DFT results

As1 Ga3 N2 Sb2 (Cm, #8) | SCAN | electronic density of states near the Fermi level (within about 0.2 eV): 0.196 states/eV per atom
Pt1 S4 W1 (P2/m, #10) | optB86b-vdW | electronic density of states near the Fermi level (within about 0.2 eV): 0.458 states/eV per atom
Au1 Sb1 Te2 (R3m, #160), (0001) in-plane biaxial strain of -1.5% | PBE+D3(BJ) | electronic density of states near the Fermi level (within about 0.2 eV): 0.600 states/eV per atom | Fermi velocity averaged over the Fermi surface: 8.015 10⁵ m/s
N1 Ta1 (P6₃mc, #186) | r2SCAN | electronic density of states near the Fermi level (within about 0.2 eV): 0.172 states/eV per atom | Fermi velocity averaged over the Fermi surface: 2.561 10⁵ m/s
Ni3 Sb2 Sn2 (C2/m, #12), (100) in-plane biaxial strain of -1% | optB88-vdW | electronic density of states near the Fermi level (within about 0.2 eV): 0.473 states/eV per atom | total energy per atom referenced to zero strain: 1.601 meV per atom | ⟨σ_∥⟩ (tension positive): -1.287 GPa
L12 PdAu3 (Pm-3m) | r²SCAN+rVV10 (remark: doubtful) | electronic density of states near the Fermi level (within about 0.2 eV): 0.294 states/eV per atom
CdZnO2 (R-3m) | WC (remark: doubtful) | electronic density of states near the Fermi level (within about 0.2 eV): 0.018 states/eV per atom
Ge1 Zn5 (R32, #155), (0001) in-plane biaxial strain of +0.75% | PBE (remark: doubtful) | electronic density of states near the Fermi level (within about 0.2 eV): 0.234 states/eV per atom | total energy per atom referenced to zero strain: 0.804 meV per atom